Simulation summary

Q: What does r2SCAN+rVV10 give for hexafluorobutadiene adsorbed on bare monoclinic HfO2(001) (molecular adsorption, coverage 0.95 nm⁻²) (remark: not checked against measurements; the surface is metastable, as it has a lower form; at best metastable, as a reacted form is lower in r2SCAN+rVV10; a bond of the surface opens)?
A: The adsorption energy (negative if bound) is -2.45 eV.

Task: estimate the HSE06-D3//r2SCAN+rVV10 result for SiH(NMe2)3 adsorbed on α-cristobalite SiO2(101) with 4.9 F per nm² (molecular adsorption, coverage 0.61 nm⁻²) (remark: not checked against measurements).
Answer: adsorption energy (negative if bound) -0.66 eV

Q: What does RPBE//rev-vdW-DF2 give for AlH2(acac) adsorbed on Al/Cu-terminated θ-CuAl2(101) (acac: acetylacetonate) (remark: the same calculation in rev-vdW-DF2 missed its lab check)?
A: The adsorption energy (negative if bound) is 0.08 eV and the formation energy (against Al(s), CH4(g), H2O(g) and H2(g)) is 5.26 eV.

Q: What does optB88-vdW//rev-vdW-DF2 give for SiH3N(CH3)2 adsorbed on silicon-terminated RhSi(011) with the MnP structure (lattice axes b < a < c) and a precoverage of 10.1 F per nm² (slab area 1.58 × 10⁻¹⁴ cm² per cell) (remark: the same calculation in rev-vdW-DF2 missed its lab check on clean surfaces; the surface itself rearranges; the layer rearranges into a lower form than its reference; it may split as it lands; the layer has a lower arrangement that the search missed; may include a further rebuilding of the surface)?
A: The adsorption energy (negative if bound) is -1.06 eV.

Q: What does rev-vdW-DF2//r2SCAN+rVV10 give for Mo(CO)6 adsorbed on Si(100)-(2×1), with one NH2 and one H on each dimer, and every NH2 on the same side of the row (coverage 0.85 per nm², intact) (remark: not checked against measurements)?
A: The adsorption energy (negative if bound) is -0.41 eV.

Task: estimate the rev-vdW-DF2//r2SCAN+rVV10 result for methanol on the bare GaP(110) surface (molecular adsorption, coverage 0.80 nm⁻²) (remark: the same calculation in r2SCAN+rVV10 missed its lab check).
Answer: adsorption energy (negative if bound) -0.97 eV

Task: estimate the optB88-vdW//rev-vdW-DF2 result for AlCl3 on Al-terminated RuAl(100) with 13.0 F atoms per nm² preadsorbed (slab area 1.07 × 10⁻¹⁴ cm² per cell) (remark: the same calculation in rev-vdW-DF2 missed its lab check on clean surfaces; the surface itself rearranges; the layer rearranges into a higher form than its reference, and a lower one may exist).
Answer: adsorption energy (negative if bound) -1.62 eV

Task: estimate the HSE06-D3//r2SCAN+rVV10 result for RuO4 on the fluorinated anatase TiO2(101) surface, terminal F 5.2 nm⁻², bridging F 5.2 nm⁻² (molecular adsorption, coverage 0.86 nm⁻²) (remark: not checked against measurements).
Answer: adsorption energy (negative if bound) -0.42 eV

Q: What does HSE06-D3//r2SCAN+rVV10 give for HBr adsorbed on the bare a-Al2O3 surface (a = amorphous) (molecular adsorption, coverage 0.90 nm⁻²) (remark: not checked against measurements; one small patch, and a learned potential made the glass; at best metastable, as a reacted form is lower in r2SCAN+rVV10)?
A: The adsorption energy (negative if bound) is -0.63 eV.

Q: What does ωB97M-V//r2SCAN+rVV10 give for clean GaN(10-10) with adsorbed SiH2I2 (molecular adsorption, coverage 1.01 nm⁻²) (remark: not checked against measurements; at best metastable, as a reacted form is lower in r2SCAN+rVV10)?
A: The adsorption energy (negative if bound) is -1.08 eV.

Task: estimate the rev-vdW-DF2 result for HI(ads) on (Ni,Si)-terminated NiSi(111) with I preadsorbed at 6.0 nm⁻² (slab area 1.16 × 10⁻¹⁴ cm² per cell) (remark: this method missed its lab check on clean surfaces; an adsorbed state may be short-lived).
Answer: adsorption energy (negative if bound) -0.28 eV and change in adsorption energy from the clean surface (positive if weaker) 0.11 eV

Task: estimate the RPBE//rev-vdW-DF2 result for Hacac adsorbed on Al-terminated Ni2Al3(10-11) (Hacac: acetylacetone (enol)) (remark: the same calculation in rev-vdW-DF2 missed its lab check).
Answer: adsorption energy (negative if bound) -1.48 eV and formation energy (against CH4(g), H2O(g) and H2(g)) 4.63 eV

Task: estimate the HSE06-D3//r2SCAN+rVV10 result for ZnEt2 adsorbed on Ge(111), with one H on each top Ge atom (coverage 0.80 per nm², intact) (remark: not checked against measurements).
Answer: adsorption energy (negative if bound) -0.54 eV

Q: What does optB88-vdW//rev-vdW-DF2 give for AlH(CH3)2 on Al-terminated Al3Ta(110) with 17.2 preadsorbed Al atoms per nm² (slab area 1.4 × 10⁻¹⁴ cm² per cell) (remark: the same calculation in rev-vdW-DF2 missed its lab check on clean surfaces)?
A: The adsorption energy (negative if bound) is -1.21 eV and the change in adsorption energy from the clean surface (positive if weaker) is 0.44 eV.

Q: What does r2SCAN+rVV10 give for CoCp(CO)2 adsorbed on a free monolayer of h-BN (coverage 0.74 per nm², intact) (remark: not checked against measurements)?
A: The adsorption energy (negative if bound) is -0.52 eV.

Q: What does RPBE-D3//r2SCAN+rVV10 give for TaCl5 on C-type (bixbyite) Y2O3(111) after fluorination to 3.1 bridging F per square nanometre (molecular adsorption, coverage 0.52 nm⁻²) (remark: not checked against measurements)?
A: The adsorption energy (negative if bound) is -2.50 eV.